{"formula": "BuPO3H2 adsorbed on W(110), with half a layer of O in threefold hollows (2×1)", "case": "molecularly adsorbed at 0.59 per nm²", "xc": "vdW-DF2", "shortest bond from adsorbate O to surface W [Å]": 2.27}
{"formula": "tBuCOOH adsorbed on bare monoclinic WO3(001)", "case": "molecularly adsorbed at 0.92 per nm²", "xc": "r²SCAN+rVV10", "shortest bond from adsorbate O to surface W [Å]": 2.20, "minimum H···O distance of the O–H···O hydrogen bonds donated by the adsorbate [Å]": 1.60, "largest change in C–O bond distance upon adsorption [Å]": -0.056, "largest change in O–H bond distance upon adsorption [Å]": 0.033, "largest change in C-C bond length on adsorption [Å]": -0.011}